{"compound": "trigonal As2 In6 P3 Sb1", "space_group": "P31m", "system": "Pb atom occupying an In lattice site (PbIn) (next to 1 As and 3 P), 16.7% Pb", "method": "HSE", "calculated largest gap near E_F [eV]": 0.313, "calculated energy separation between the highest filled and lowest empty states [eV]": 0.000}